Crystal	Space group	Functional	Calculated TASK band gap indirectness (E_dir − Eg) [eV]
BaTi2O5	Cmcm	TASK	0.09